First-principles data

formula, symmetry, theory, remark, top optical phonon [cm-1]
As2SSe2, R-3m, rev-vdW-DF2, without LO-TO splitting, 257
HfZr3S8, R-3m, rev-vdW-DF2, without LO-TO splitting, 321
Sr2PtIn6, P-3m1, PET-OMat-S (machine-learned potential), without LO-TO splitting, 154
Cd4HgS4Se, Cm, GGA-PBEsol, without LO-TO splitting, 290
La2PdNiCu, P2_1/m, PET-OMat-S (machine-learned potential), without LO-TO splitting, 155
ScVB4, P6/mmm, PET-OMAD-S (machine-learned potential), without LO-TO splitting, 852
Hf2NbVN4, Cm, GGA-PBEsol, without LO-TO splitting, 659
GaAl2N2P, P3m1, GGA-PBEsol, without LO-TO splitting, 696